Calculated properties

1. C$_{6}$H$_{6}$NO$_{6}$P (P2$_{1}$): r2SCAN+rVV10 electrons per atom (filled shells, O 2p) 4.7, band centre from the valence band top (filled shells, O 2p) -3.99 eV, electrons per atom (filled shells, N 2p) 1.9, band centre from the valence band top (filled shells, N 2p) -7.24 eV
2. HfZr$_{2}$NiRh$_{2}$In$_{3}$ (Amm2): r²SCAN electrons per atom (filled shells, Rh 4d) 8.3, band centre from the Fermi level (filled shells, Rh 4d) -2.78 eV, electrons per atom (filled shells, In 5s) 1.1, band centre from the Fermi level (filled shells, In 5s) -6.21 eV, electrons per atom (filled shells, In 5p) 2.4, band centre from the Fermi level (filled shells, In 5p) -2.86 eV
3. Ba$_{5}$NbN$_{5}$ (Pbcm): r²SCAN electrons per atom (filled shells, Ba 5p) 5.9, band centre from the valence band top (filled shells, Ba 5p) -12.60 eV, electrons per atom (filled shells, Nb 4d) 3.4, band centre from the valence band top (filled shells, Nb 4d) -2.59 eV, electrons per atom (filled shells, N 2p) 4.5, band centre from the valence band top (filled shells, N 2p) -1.44 eV
4. NdCo5P3 (Pnma): r²SCAN electrons per atom (filled shells, Nd 5d) 2.6, band centre from the Fermi level (filled shells, Nd 5d) -3.45 eV, electrons per atom (filled shells, Co 3d) 7.9, band centre from the Fermi level (filled shells, Co 3d) -2.08 eV, electrons per atom (filled shells, P 3p) 3.7, band centre from the Fermi level (filled shells, P 3p) -5.09 eV
5. C$_{14}$H$_{16}$N$_{10}$O$_{8}$S$_{2}$ (P$\bar{1}$): r2SCAN+rVV10 electrons per atom (filled shells, N 2p) 2.9, band centre from the valence band top (filled shells, N 2p) -4.72 eV, electrons per atom (filled shells, S 3p) 2.7, band centre from the valence band top (filled shells, S 3p) -4.06 eV
6. La5Pd2Sn (I4/mcm): r²SCAN electrons per atom (filled shells, La 5d) 2.1, band centre from the Fermi level (filled shells, La 5d) -1.66 eV, electrons per atom (filled shells, La 4f) 0.1, band centre from the Fermi level (filled shells, La 4f) -1.55 eV, electrons per atom (filled shells, Pd 4d) 9.2, band centre from the Fermi level (filled shells, Pd 4d) -3.46 eV
7. Ho$_{4}$Ir$_{7}$Ge$_{6}$ (Im$\bar{3}$m): r²SCAN electrons per atom (filled shells, Ge 4p) 2.9, band centre from the Fermi level (filled shells, Ge 4p) -3.80 eV
8. CsTcHCl$_{6}$ (Cm): r2SCAN+rVV10 electrons per atom (filled shells, Cl 3p) 5.4, band centre from the valence band top (filled shells, Cl 3p) -2.29 eV
9. YAuTe$_{2}$ (Cc): r2SCAN+rVV10 electrons per atom (filled shells, Y 4d) 1.9, electrons per atom (filled shells, Au 5d) 9.7, band centre from the valence band top (filled shells, Au 5d) -4.31 eV, electrons per atom (filled shells, Te 5s) 1.8, band centre from the valence band top (filled shells, Te 5s) -11.35 eV, electrons per atom (filled shells, Te 5p) 4.6
10. Y$_{2}$Ni$_{4}$SbAs$_{3}$ (P$\bar{4}$m2): r²SCAN electrons per atom (filled shells, Sb 5p) 3.4, band centre from the Fermi level (filled shells, Sb 5p) -4.64 eV, electrons per atom (filled shells, As 4s) 1.6, band centre from the Fermi level (filled shells, As 4s) -12.06 eV, electrons per atom (filled shells, As 4p) 3.8, band centre from the Fermi level (filled shells, As 4p) -4.53 eV
11. Hf2Mn4Ga3C3 (C2/c): r²SCAN electrons per atom (filled shells, Hf 5d) 3.0, electrons per atom (filled shells, Mn 3d) 5.7, band centre from the Fermi level (filled shells, Mn 3d) -2.69 eV, electrons per atom (filled shells, Ga 4s) 1.0, band centre from the Fermi level (filled shells, Ga 4s) -7.42 eV, electrons per atom (filled shells, Ga 4p) 2.4
12. ZrIrSi$_{2}$ (Cmcm): r²SCAN electrons per atom (filled shells, Zr 4d) 3.1, band centre from the Fermi level (filled shells, Zr 4d) -2.51 eV, electrons per atom (filled shells, Ir 5d) 8.1, band centre from the Fermi level (filled shells, Ir 5d) -3.58 eV, electrons per atom (filled shells, Si 3p) 2.8, band centre from the Fermi level (filled shells, Si 3p) -4.44 eV